Computed values

[DFT-HSE06] B on Si's site with added H near the interface of pseudomorphic Si0.75Ge0.25 on Si(001), at a depth of 7.6 Å in the Si₀.₇₅Ge₀.₂₅ from interface 1 (remark: one site in one model; shallow levels aren't counted): stable charge across the gap of Si0.75Ge0.25 = 0.00 e
[HISS] Si dangling bond (backed by two Si and one O) with P in place of the Si near the interface of SiO2 on Si0.75Ge0.25(001) strained to Si, at a depth of 0.8 Å in the Si₀.₇₅Ge₀.₂₅ from interface 2 (remark: one site in one model; shallow levels aren't counted): stable charge across the gap of Si0.75Ge0.25 = 0.00 e